Calculated properties

formula & space group & system & functional & remark & result \\
\hline
Ba2CaWO6 & I4/m & neutral O vacancy & r2SCAN & - & total magnetic moment difference (cell with one vacancy minus perfect cell) 0.00 Bohr magnetons \\
CaMn2F6 & P42/mnm & - & HSE06 & - & calculated min. direct gap 5.42 eV \\
Cs3(O2)2 & P-1 & - & r2SCAN+rVV10 & - & heat of formation -1.12 eV/atom \\
SrSn3Se4 & Pm & - & r2SCAN+rVV10 & - & heat of formation -0.93 eV/atom \\
LaSc3Nb4(PO4)8(SO4)4 & P1 & - & r2SCANh & - & magnetic moment per atom 0.00 μB per atom \\
(001) Nb2W3Mo4 surface & I4/mmm & - & r2SCAN & - & surface energy 3.35 J/m^2 \\
K2Zn2O3 & P21/c & - & derived from HSE06, and from the study of doping limits (r2SCAN, against HSE06's band edges) & - & Fermi energy range ΔE_F between the two doping limits 3.21 eV \\
Nb4GaB & Cmcm & (010) surface, slab: large & r2SCAN & - & energy of hydrogen adsorption with the regularized-restored SCAN (r²SCAN) functional -0.81 eV; r²SCAN adsorption energy of OH -1.969 eV; ΔE(H*) − ΔE(OH*) computed with r2SCAN 1.16 eV \\
(110) Heusler Ni2ZrAl surface & - & no spin & r2SCAN & - & surface energy 1.76 J/m^2 \\
(021) La2Pd4Al3 surface & Cmce & - & PBEsol & - & E_vac − E_F 3.21 eV \\
Zr5Sb3 & P63/mcm & - & r2SCAN & the magnetic order is undecided & maximum local magnetic moment 0.22 Bohr magnetons; magnetisation μ_0M 0.09 T; absolute spin polarisation at the Fermi level 23 %; E(lowest non-FM order) − E(FM) 2 meV per magnetic atom \\
Y4AgS2 & Cmcm & - & r2SCAN & - & bulk elastic modulus 76 GPa \\
Mo4N3 & Imm2 & O interstitial & r2SCAN & with one N atom pushed out of its site, with the framework broken & interstitial oxygen binding energy 0.73 eV \\
Hf2ZrAlN & Cmcm & - & r2SCAN & - & cell volume per atom 16.9 Å^3/atom \\
KCu4S4 & P-3m1 & - & r2SCAN & - & calculated density 4.33 g/cc; energy relative to the most stable decomposition products 29 meV atom⁻¹; atomization energy per atom 3.63 eV/atom; density of states at the Fermi level 0.25 per eV per atom \\
Bi4V2O11 & P21/c & - & r2SCAN & - & cell volume per atom 14.4 Å^3/atom \\
Y7V8AsO32 & I-4 & (101) surface & r2SCAN & - & surface energy 0.91 J/m^2 \\
TbNiP2 & I-4m2 & - & r2SCAN & 4f moments left out & magnetic moment per atom 0.00 μB per atom \\
CuInTeS & Cc & - & HSE06 & - & calculated E_g 1.05 eV \\
Mg2Cr3SbS8 & R-3m & - & r2SCAN & - & magnetic moment per atom 0.00 μB per atom \\
Ge15RuTe8Se8 & P1 & - & r2SCAN & - & magnetic moment per atom 0.00 μB per atom \\
(221) Heusler Ni2NbSn surface & - & no spin & LDA & - & E_vac − E_F 4.85 eV \\
Mg2CdZn2S5 & Cm & - & HSE06 & - & calculated min. direct gap 3.60 eV; calculated energy gap including spin-orbit interaction 3.58 eV \\
Sb4AsTe7 & P-3m1 & - & vdW-DF3-opt2 & - & calculated E_g 0.00 eV \\
Pd5In2Al & Pbam & - & r2SCAN & - & cell volume per atom 15.9 Å^3/atom \\
La7Ti8MoSb8O48 & P312 & - & r2SCANh & - & calculated density 5.61 g/cc; energy relative to the most stable decomposition products 43 meV atom⁻¹ \\
Li3NiMn3O8 & P-1 & - & r2SCAN+U & the magnetic order is undecided & maximum local magnetic moment 3.35 Bohr magnetons; magnetisation μ_0M 0.66 T; E(lowest non-FM order) − E(FM) -15 meV per magnetic atom \\
Ho2CdGe2 & P4/mbm & (301) surface & r2SCAN & - & E_vac − E_F 3.68 eV \\
Sc6Ni16Ge7 & Fm-3m & - & r2SCAN & - & majority-minus-minority spin polarisation of the current 5 %; lowest Drude plasma frequency in any crystal direction 2.84 eV; largest principal value of the plasma frequency tensor 2.84 eV; bulk resistivity times mean free path, ρ_0λ 17.2 10⁻¹⁶ Ω m²; ρ × λ (best axis) 17.2 10⁻¹⁶ Ω m²; product of bulk resistivity and mean free path along the least favourable axis 17.2 10⁻¹⁶ Ω m² \\
Sm3OSF5 & Pm & - & GW (G0W0@r2SCAN) & 4f levels left out & calculated E_g 5.94 eV \\
ordered Sn0.5Ge0.5F3 & Fm-3m & - & r2SCAN0 & - & cell volume per atom 18.2 Å^3/atom \\
ScTa2S6 & P-31m & - & r2SCAN+rVV10 & - & bulk elastic modulus 43 GPa \\